SCAN gives In2CoSn (F-43m) a calculated band-gap energy of 0.0 eV.
DFT-r2SCAN gives IrRuZnGa (F-43m) (biaxially strained by +2% in the (110) plane) a D(E) averaged from about 0.2 eV below to about 0.2 eV above EF of 0.903 states/eV per atom, a Fermi-surface average of vF of 4.490 10⁵ m/s, an energy relative to the unstrained structure of 12.27 meV per atom and a mean in-plane stress (negative in compression) of 7.055 GPa.
AM05 predicts that CoAu2Al2 (I4/mmm) has a calculated band-gap energy of 0.0 eV.
DFT-PBEsol gives ZnGeSe3 (R-3) (remark: doubtful: it relaxed to a cell whose proportions differ from the given one's by over 8%) a formation energy from the elements of -0.3 eV/atom.
HSE12s predicts that B2 TaMo has an average volume per atom of 16 A^3/atom.
rVV10 gives C14H20CuF12N2O2 (P2/c) a min. optical phonon freq. at Γ (imag. as negative) of 15.75 1/cm.
DFT-PBEsol gives MoAl (Pmma) a D(E) averaged from about 0.2 eV below to about 0.2 eV above EF of 0.556 states/eV per atom and a Fermi-surface average of vF of 5.251 10⁵ m/s.
PET-MAD-S 1.6 (machine-learned potential) predicts that Sc5CuSe6S2 (R3m) has a formation energy from the elements of -1.8 eV/atom.
DFT-HSE06 gives CaMg2S3 (C2/m) a calculated smallest valence-to-conduction band gap at the same k-point of 4.539 eV, a mh* (harmonic average over directions) of 0.514 mₑ, a VRH shear modulus G of 46.97 GPa, a Young's modulus (Voigt–Reuss–Hill average) of 115.6 GPa, a Poisson's ratio (Hill) of 0.231 and a speed of sound (longitudinal, polycrystalline) of 7.122 km s⁻¹.
DFT-HSE06 predicts that Ga2STe2 (Imm2) (remark: doubtful: two programs disagree under PBEsol) has a smallest first-neighbour distance of gallium of 2.227 Å and a largest Ga–ligand distance in the first coordination shell of 2.227 Å.
rev-vdW-DF2 predicts that W3Se3S2Te (Cm) (+6.75% shear strain between [100] and [010]) has a mh* (harmonic average over directions) of 0.869 mₑ, a median of the energy distribution of optical transitions of 3.825 eV, an energy relative to the unstrained structure of 22.43 meV per atom and a shear stress of 5.154 GPa.
PET-MAD-S 1.6 (machine-learned potential) gives Ag5Sn2 (P-1) a min. optical phonon freq. at Γ (imag. as negative) of 61.00 1/cm.